Ru (P63/mmc), P_i migration, in the slowest direction, within the (001) plane
functional: PBEsol + harmonic transition-state theory on rescaled r²SCAN geometries and vibrations
remark: not checked against measurements; the small cell strains the interstitial, raising its energy; the small cell strains the saddle, raising its energy; most of the impurity would be trapped at vacancies, so a measured diffusivity would be lower
common logarithm of the diffusion constant in m² s⁻¹ at 100 °C: -20.9
common logarithm of the diffusion constant in m² s⁻¹ at 400 °C: -14.3
common logarithm of the diffusion constant in m² s⁻¹ at 800 °C: -11.2
effective activation energy of diffusivity, −k_B d(ln D)/d(1/T), at 400 °C: 1.10 eV
log10 of the diffusion pre-exponential factor D_0 (m²/s) at 400 °C: -6.1

Al3Ru2 (I4/mmm), F_i migration, in the slowest direction, along [001]
functional: r²SCAN + harmonic transition-state theory
remark: not checked against measurements; the barrier differs much at the rougher settings that chose the path; most of the impurity would be trapped at vacancies, so a measured diffusivity would be lower
common logarithm of the diffusion constant in m² s⁻¹ at 100 °C: -37.3
common logarithm of the diffusion constant in m² s⁻¹ at 400 °C: -23.7
common logarithm of the diffusion constant in m² s⁻¹ at 800 °C: -17.4
effective activation energy of diffusivity, −k_B d(ln D)/d(1/T), at 400 °C: 2.26 eV
log10 of the diffusion pre-exponential factor D_0 (m²/s) at 400 °C: -6.8

TiSi2 (Fddd), O_i migration, with a the shortest axis and c the longest, in the slowest direction, along [010]
functional: RPBE + harmonic transition-state theory on rescaled r²SCAN geometries and vibrations
remark: not checked against measurements; reaching this path from the most stable site may cost more
common logarithm of the diffusion constant in m² s⁻¹ at 100 °C: -12.7
common logarithm of the diffusion constant in m² s⁻¹ at 400 °C: -10.1
common logarithm of the diffusion constant in m² s⁻¹ at 800 °C: -8.9
effective activation energy of diffusivity, −k_B d(ln D)/d(1/T), at 400 °C: 0.43 eV
log10 of the diffusion pre-exponential factor D_0 (m²/s) at 400 °C: -6.8

Pd2Si (P-62m), O_i migration, in the fastest direction, along [001]
functional: r²SCAN + harmonic transition-state theory
remark: not checked against measurements; one saddle of the network is mostly a move of host atoms, with an assumed prefactor; reaching this path from the most stable site may cost more
common logarithm of the diffusion constant in m² s⁻¹ at 100 °C: -21.0
common logarithm of the diffusion constant in m² s⁻¹ at 400 °C: -14.7
common logarithm of the diffusion constant in m² s⁻¹ at 800 °C: -11.8
effective activation energy of diffusivity, −k_B d(ln D)/d(1/T), at 400 °C: 1.05 eV
log10 of the diffusion pre-exponential factor D_0 (m²/s) at 400 °C: -6.9

Rh (Fm-3m), I_i migration, on the way I takes a site of Rh and pushes that atom out
functional: RPBE + harmonic transition-state theory on rescaled r²SCAN geometries and vibrations
remark: not checked against measurements; the small cell strains the interstitial, raising its energy; the small cell strains the saddle, raising its energy; one saddle of the network is mostly a move of host atoms, with an assumed prefactor; the barrier differs much at the rougher settings that chose the path; most of the impurity would be trapped at vacancies, so a measured diffusivity would be lower
common logarithm of the diffusion constant in m² s⁻¹ at 100 °C: -16.5
common logarithm of the diffusion constant in m² s⁻¹ at 400 °C: -12.0
common logarithm of the diffusion constant in m² s⁻¹ at 800 °C: -10.0
effective activation energy of diffusivity, −k_B d(ln D)/d(1/T), at 400 °C: 0.74 eV
log10 of the diffusion pre-exponential factor D_0 (m²/s) at 400 °C: -6.5

ScAl3 (Pm-3m), Cl_i migration
functional: r²SCAN+rVV10 + harmonic transition-state theory on rescaled r²SCAN geometries and vibrations
remark: not checked against measurements; most of the impurity would be trapped at vacancies, so a measured diffusivity would be lower
common logarithm of the diffusion constant in m² s⁻¹ at 100 °C: -14.1
common logarithm of the diffusion constant in m² s⁻¹ at 400 °C: -11.0
common logarithm of the diffusion constant in m² s⁻¹ at 800 °C: -9.7
effective activation energy of diffusivity, −k_B d(ln D)/d(1/T), at 400 °C: 0.50 eV
log10 of the diffusion pre-exponential factor D_0 (m²/s) at 400 °C: -7.3

Pt (Fm-3m), H_i migration, no tunneling
functional: PBEsol + harmonic transition-state theory on rescaled r²SCAN geometries and vibrations
remark: the same calculation in r2SCAN missed its lab check on activation energies; run without spin, though r2SCAN would give the crystal moments; rough, as the barrier is comparable to kT
common logarithm of the diffusion constant in m² s⁻¹ at 100 °C: -8.7
common logarithm of the diffusion constant in m² s⁻¹ at 400 °C: -8.0
common logarithm of the diffusion constant in m² s⁻¹ at 800 °C: -7.6
effective activation energy of diffusivity, −k_B d(ln D)/d(1/T), at 400 °C: 0.12 eV
log10 of the diffusion pre-exponential factor D_0 (m²/s) at 400 °C: -7.1

Ni2Si (Pnma), O migration by the interstitial mechanism, in the slowest direction, along [001]
functional: r²SCAN + harmonic transition-state theory
remark: not checked against measurements
common logarithm of the diffusion constant in m² s⁻¹ at 100 °C: -24.9
common logarithm of the diffusion constant in m² s⁻¹ at 400 °C: -16.8
common logarithm of the diffusion constant in m² s⁻¹ at 800 °C: -13.0
effective activation energy of diffusivity, −k_B d(ln D)/d(1/T), at 400 °C: 1.34 eV
log10 of the diffusion pre-exponential factor D_0 (m²/s) at 400 °C: -6.7